Crystal; Space group; System; Functional; Density of states N(E) averaged over approximately EF ± 0.4 eV [states/eV per atom]
AlIn5N5As; P1; neutral interstitial O, 24 atoms/cell; r2SCAN+D3(BJ); 0.056
Cu2La2P3; P-1; C substitutional on P (8-fold site), 1 out of 12; HSE06; 0.210
Pd9Zr2Ge; P4/mmm; -; HISS; 0.164
Ag3Ba5; Fmmm; neutral Ag monovacancy (site 1 of 3), 32 atoms/cell; BEEF-vdW; 1.071